Calculated properties

According to DFT (LDA), YMoSi (P4/nmm) has a magnetic moment of 0.00 μ_B/atom.
At the PET-OMat-S (machine-learned potential) level, NaLiAg2HfS4 (P-42m) (+1% biaxial strain in the (001) plane) shows a volume per atom of 25.6 Å³/atom.
At the DFT (r2SCAN) level, Cd4CsP3 (P4/mmm, no. 123) shows a ΔEf of -0.28 eV per atom.
At the rSCAN level, SnInSb (P63mc, no. 186) shows a volume per atom of 30.1 Å³/atom.